cubic ordered Ga0.25Al0.75As (P-43m)
functional: r2SCAN
m_h* (Fröhlich model): 0.55 m_0
electron effective mass in the Fröhlich model: 0.16 m_0

orthorhombic RbAsO2 (Pbcm), at 300 kelvin
functional: r2SCAN
frequency at 50% cumulative lattice thermal conductivity: 49 cm-1
frequency at 90% cumulative lattice thermal conductivity: 321 cm-1

orthorhombic Li2ZnGeO4 (Pmn21)
functional: r2SCAN
frequency of the strongest IR mode: 440 cm-1
intensity of the strongest infrared line: 624 km/mol
total IR intensity: 3874 km/mol
highest polar LO phonon frequency: 803 cm-1

orthorhombic AgNb3O8 (Ibam), hole transport
functional: HSE06+SOC
S at carrier concentration 1e+18 cm⁻³ and T = 900 K: 820 μV K⁻¹
S at carrier concentration 1e+19 cm⁻³ and T = 900 K: 622 μV K⁻¹
S at carrier concentration 1e+20 cm⁻³ and T = 900 K: 423 μV K⁻¹
S at carrier concentration 1e+21 cm⁻³ and T = 900 K: 223 μV K⁻¹